Computed values

According to rev-vdW-DF2, SiHCl2 on Co/Si-terminated CoSi(100) with 3.4 preadsorbed CO per nm² (1.17 nm² cell) has a sum of net atomic Bader charges over the adsorbate of -0.07 e, a change in work function due to adsorption of -0.02 eV and an ω_max of the adsorbate (harmonic) of 1667 cm^-1.
According to rev-vdW-DF2, SiH3 on CH3-covered, Si-terminated NiSi2(111) (CH3 coverage 5.2 nm⁻²) (1.15 nm² cell) has a sum of net atomic Bader charges over the adsorbate of 0.00 e, a change in work function due to adsorption of 0.03 eV and an ω_max of the adsorbate (harmonic) of 2143 cm^-1.
At the rev-vdW-DF2 level, SiH3SiHSiH3 on Si-terminated Mo3Si(110) with 14.8 F atoms per nm² preadsorbed (1.35 nm² cell) (remark: the surface itself rearranges; the layer rearranges into a lower form than its reference; may include a further rebuilding of the surface) shows a sum of net atomic Bader charges over the adsorbate of 0.19 e, a change in work function due to adsorption of -0.69 eV and an ω_max of the adsorbate (harmonic) of 2247 cm^-1.
At the rev-vdW-DF2 level, Cu(iPr-amd) adsorbed on Al-terminated θ-CuAl2(001) precovered with 5.5 C2H5 per nm² (1.83 nm² cell, iPr-amd: N,N'-diisopropylacetamidinate) (remark: the surface itself rearranges; the layer rearranges into a higher form than its reference, and a lower one may exist; an adsorbed state may be short-lived) shows a sum of net atomic Bader charges over the adsorbate of -1.00 e, a change in work function due to adsorption of -0.54 eV and an ω_max of the adsorbate (harmonic) of 3140 cm^-1.
At the r2SCAN+rVV10 level, W(NtBu)2(NMe2)2 adsorbed on W(110), with half a layer of O in threefold hollows (2×1) (coverage 0.59 per nm², intact) shows an adsorbate charge state from Bader charge analysis (net charge, electron gain negative) of 0.27 e and an adsorbate-induced work function change of -1.26 eV.
At the r2SCAN+rVV10 level, GaMe3 adsorbed on Si(111), with one F on each top Si atom (coverage 0.87 per nm², intact) (remark: an idealized termination) shows an adsorbate charge state from Bader charge analysis (net charge, electron gain negative) of 0.03 e and a vacuum level shift upon adsorption of 0.09 eV.
At the r2SCAN+rVV10 level, ZnEt2 adsorbed on InP(100)-(2×2), ending in P dimers with one H each (coverage 0.72 per nm², intact) shows an adsorbate charge state from Bader charge analysis (net charge, electron gain negative) of -0.04 e and a vacuum level shift upon adsorption of -0.11 eV.
According to rev-vdW-DF2, HCOOH on CO-precovered Rh(211) (9.4 CO/nm²) (1.07 nm² cell) has a sum of net atomic Bader charges over the adsorbate of 0.08 e, a change in work function due to adsorption of -0.29 eV and an ω_max of the adsorbate (harmonic) of 3327 cm^-1.
At the rev-vdW-DF2 level, N adatom on Ir(100) shows a sum of net atomic Bader charges over the adsorbate of -0.81 e, an adsorbate-induced work function change, one adsorbate per 1.19 nm² of 0.01 eV and an ω_max of the adsorbate (harmonic) of 412 cm^-1.
At the rev-vdW-DF2 level, atomic carbon on the Ni-terminated (100) surface of δ-Ni2Si (lattice axes b < a < c), precovered with 5.7 CO per nm² (1.05 nm² cell) shows a sum of net atomic Bader charges over the adsorbate of -1.14 e, a change in work function due to adsorption of -0.07 eV and an ω_max of the adsorbate (harmonic) of 719 cm^-1.
At the rev-vdW-DF2 level, Al(CH3CH(CH2)CH3) adsorbed on Al-terminated D023-ZrAl3(110) shows a sum of net atomic Bader charges over the adsorbate of -0.09 e, an adsorbate-induced work function change, one adsorbate per 1.47 nm² of -0.21 eV and an ω_max of the adsorbate (harmonic) of 3003 cm^-1.
At the r2SCAN+rVV10 level, CF4 adsorbed on hydroxylated bixbyite In2O3(111), with 3.4 bridging OH per nm² (coverage 0.56 per nm², intact) shows an adsorbate charge state from Bader charge analysis (net charge, electron gain negative) of -0.03 e and a vacuum level shift upon adsorption of -0.07 eV.